Simulation summary

At the G0W0@ωB97X-D3(BJ)//ωB97X-D3(BJ) level, gaseous IrCp(CO)(py) (name: carbonyl(cyclopentadienyl)(pyridine)iridium) (remark: not checked against measurements) shows a binding energy of occupied level 19 (counted from the highest, with levels of like energy grouped) of 17.3 eV, a binding energy of occupied level 20 (counted from the highest, with levels of like energy grouped) of 17.6 eV, a binding energy of occupied level 21 (counted from the highest, with levels of like energy grouped) of 17.7 eV, a binding energy of occupied level 22 (counted from the highest, with levels of like energy grouped) of 18.4 eV, a binding energy of occupied level 23 (counted from the highest, with levels of like energy grouped) of 21.1 eV and a binding energy of occupied level 24 (counted from the highest, with levels of like energy grouped) of 22.3 eV.